Calculated properties

the reaction RuCp2* + O* → Ru(Cp)* + cyclo[CH(O)CHCHCHCH]* on Ru(10-15) by harmonic transition-state theory on optB88-vdW//rev-vdW-DF2 (remark: the same calculation in rev-vdW-DF2 missed its lab check on barriers; an adsorbate's ring lies on the surface, and has nearly left its metal; only an estimate, as no saddle converged) → log10 of the reverse reaction rate per site in s⁻¹ at unit coverages and 300 °C -8.0
Si3H8* + I* -> SiH3SiH2SiH2* + HI* on Mo/Si-terminated tetragonal MoSi2 (110) by harmonic transition-state theory on RPBE//rev-vdW-DF2 (remark: a bond is so stretched that an adsorbate may be little more than its pieces) → log10 of the reverse reaction rate per site in s⁻¹ at unit coverages and 300 °C 11.6
HI* → H* + I* on CH2CHCH2-precovered Ir(111) (2.9 CH2CHCH2/nm²), periodic surface cell of 1.03 square nanometres by harmonic transition-state theory on rev-vdW-DF2 (remark: this method missed its lab check on clean surfaces' barriers; no saddle, as the path falls straight to the products) → log10 of the reverse reaction rate per site in s⁻¹ at unit coverages and 300 °C -0.5
the reaction HI* + O* → OH* + I* on Al-terminated NiAl(100) by harmonic transition-state theory on rev-vdW-DF2 (remark: this method missed its lab check on barriers; probably too high; no saddle, as the path falls straight to the products) → log10 of the reverse reaction rate per site in s⁻¹ at unit coverages and 300 °C -2.2